Computed values

Q: What does r2SCAN give for Ba$_{2}$FePdCuZnAs$_{4}$ (Pccm, No. 49)?
A: The net magnetic moment is 0.33 μB/atom.

Q: What does G₀W₀@r2SCAN give for CsNbSBr4 (C2)?
A: The computed band gap by G0W0 is 3.37 eV.

Q: What does r2SCAN give for MnLi2C (P6/mmm, No. 191)?
A: The largest atomic moment is 3.02 μB, the magnetisation is 0.00 T, the size of the spin polarisation at Fermi level is 0.00 % and the lead of parallel spins over the best other order is -132 meV per magnetic atom.

Task: estimate the HSE06 result for Nb4O9(O2) (C2).
Answer: computed band gap 3.35 eV

Q: What does r2SCAN give for Cs$_{2}$MnReN$_{4}$ (Cmc2$_{1}$, No. 36)?
A: The volume is 21.3 Å³/atom.

Task: estimate the r2SCAN result for Hf$_{7}$Zr$_{8}$WO$_{32}$ (I-42m, No. 121).
Answer: formation energy -3.60 eV/atom

Q: What does r2SCAN give for PbCd$_{3}$Si$_{2}$O$_{9}$ (P2$_{1}$/c, No. 14)?
A: The shear modulus is 49 GPa and the Young's modulus is 129 GPa.

Task: estimate the r2SCAN result for ZnGa$_{2}$SiAs$_{4}$ (I-42m, No. 121).
Answer: bulk modulus 75 GPa

Q: What does r2SCAN+rVV10 give for MgAl2S4 (P-3m1)?
A: The barrier to sliding is 1.55 meV/Å² and the barrier to sliding, at the harder gap if there are two is 1.55 meV/Å².

Task: estimate the r2SCAN+U result for CaCo$_{3}$Ti$_{4}$O$_{12}$ (Im-3, No. 204).
Answer: bulk modulus 221 GPa

Task: estimate the r2SCAN+U, with HSE06's ε∞ result for NiHf(BO$_{3}$)$_{2}$ (R-3, No. 148).
Answer: highest vibration at Γ, with the longitudinal shift 1396 cm⁻¹

Q: What does HSE06 give for SrTa$_{2}$O$_{6}$ (I4/mmm, No. 139)?
A: The formation energy is -3.08 eV/atom.

Q: What does r2SCAN give for the (010) surface of NdOsB$_{4}$ (Pbam, No. 55)?
A: The surface energy is 2.45 J/m2.

Q: What does r2SCAN give for LaBe$_{2}$PN$_{4}$ (P3$_{1}$21, No. 152)?
A: The density is 4.92 g/cm³, the energy above competing phases is 71 meV/atom and the cohesive energy is 5.45 eV/atom.

Q: What does r2SCAN give for Ca$_{5}$Y$_{4}$Ge$_{10}$ (Amm2, No. 38)?
A: The volume is 23.4 Å³/atom.

Q: What does r2SCAN+U give for Sr$_{7}$Cu$_{16}$HgO$_{24}$ (Pmm2, No. 25)?
A: The bulk modulus is 101 GPa.